According to DD-RSH-CAM, Re on Al's site in rhombohedral LaAlO3 (space group R-3c) has a shortest Re–O bond length, q = +4 of 1.84 Å, a displacement of Re from the lattice site in charge state +4 of 0.00 Å, a shortest Re–O bond length, q = +3 of 1.83 Å, a displacement of Re from the lattice site in charge state +3 of 0.00 Å, a shortest Re–O bond length, q = +2 of 1.91 Å and a displacement of Re from the lattice site in charge state +2 of 0.00 Å. At the DD-RSH-CAM level, Re_Zr in tetragonal zirconium(IV) silicate (space group I4_1/amd) shows a shortest Re–O bond length, q = 0 of 2.01 Å, a displacement of Re from the lattice site in charge state 0 of 0.36 Å, a shortest Re–O bond length, q = -1 of 2.06 Å, a displacement of Re from the lattice site in charge state -1 of 0.40 Å, a shortest Re–O bond length, q = -2 of 2.11 Å and a displacement of Re from the lattice site in charge state -2 of 0.61 Å.